Simulation summary

## TlRb2NaBr6 (R-3)
SevenNet-0 (machine-learned potential) results
lowest zone-center optical phonon frequency (negative if imaginary): 17.21 cm^-1

## HfPdZn4 (P4/mmm)
N12 results
lowest zone-center optical phonon frequency (negative if imaginary): 77.36 cm^-1